## bare Ru(0001), Zn atom (in CH3Zn; bonded to C, and to 3 Ru of the surface) of reacted ZnMe2 (split into CH3Zn (on Ru) and CH3 (on Ru)), coverage 0.99 per nm²
r²SCAN+rVV10 results
remark: other products may be lower
bonded Zn–C distance: 1.94 Å
length of the shortest bond from zinc to surface ruthenium: 2.64 Å
longest Zn–Ru bond length to the surface: 2.69 Å
vertical distance above the highest heavy atom of the adsorbate-free surface: 2.2 Å